Simulation summary

r²SCAN+rVV10 gives I4/mmm In(001) on P63mc AlN(11-20) (remark: this method failed a lab check: work of separation) a work of separation of 1.05 J m-2.
r²SCAN+rVV10 with HSE06 band edges gives cubic GaSb(110) on top of tetragonal CdZnTe2(112) [zincblende (110)] a valence band offset (GaSb relative to CdZnTe2) of 0.695 eV and a conduction band offset (GaSb relative to CdZnTe2) of -0.220 eV.